When an In atom (bonded to 5 O; 3.75 Å from the defect) at an O vacancy holding one H (charge -1; as H on metal; the missing O was bonded to 2 Ga and 1 Zn; nearest metals Ga at 1.7 Å, Ga at 1.8 Å, Zn at 3.1 Å, Zn at 3.3 Å and In at 3.4 Å) in amorphous InGaZnO4 of low density (5.24 g/cm³) is calculated with r2SCAN meta-GGA (remark: such values missed their lab check, which had only other elements; a learned potential made the glass; metals trap two of the electrons, and in HSE06 such forms are almost never as stable as charge +1), the ¹¹⁵In NQCC (C_Q) is 92 MHz and the asymmetry parameter of the nuclear quadrupole interaction is 0.17.